First-principles data

1. Al1 Rh1 Ru1 Sc1 (No. 216): r2SCAN formation energy -0.9 eV/atom